First-principles data

r²SCAN predicts that GdMnSi [P4/nmm, No. 129] (-0.5% biaxial strain in the (100) plane) has a magnetic moment of 3.22 Bohr magnetons per atom. As measured, unstrained GdMnSi (PbFCl type, P4/nmm) has a saturation moment per atom of 1.7 μB (77 K, magnetisation).

HSE06 predicts that Fe<sub>5</sub>Co<sub>6</sub>In [Immm, No. 71] (+1.6% biaxial strain in the (001) plane) has a magnetic moment of 2.08 Bohr magnetons per atom.

MS-PBEl predicts that KNdO<sub>2</sub> [R-3m, No. 166] (+1% biaxial strain in the (10-10) plane) has a magnetic moment of 0.75 Bohr magnetons per atom.

GGA-PBEsol gives TmAgSe<sub>2</sub> [P-42<sub>1</sub>m, No. 113] a magnetic moment of 0.47 Bohr magnetons per atom.

PBEsol+SOC predicts that Co3Pd2 [P4/mmm] (on the lattice of Co3Ni2) has a magnetic moment of 1.13 Bohr magnetons per atom.

AM05+U gives Ca<sub>3</sub>FeRuSe<sub>8</sub> [R3m, No. 160] a magnetic moment of 0.30 Bohr magnetons per atom.

r²SCAN+rVV10 gives TiMoS2Te2 [P-6m2] (+0.75% biaxial strain in the (0001) plane) a magnetic moment of 0.03 Bohr magnetons per atom.

HSE06 gives Co<sub>6</sub>NiPd [Pm, No. 6] (Pm order with 56% unlike pairs) a magnetic moment of 1.55 Bohr magnetons per atom.